Calculated properties

When InP:Tl (F-43m, [Tl] = 1.2×10²¹ cm⁻³, 6.25% of the In sublattice) (neutral dopants periodically arranged on sites of -43m symmetry, undoped lattice constants from r2SCAN+rVV10) is calculated with DFT (r2SCAN) (remark: not checked against measurements), the mean nearest-neighbour distance of thallium is 2.593 Å, the Tl off-centering distance is 0.00 Å and the average bond length of the replaced host atom before doping is 2.549 Å.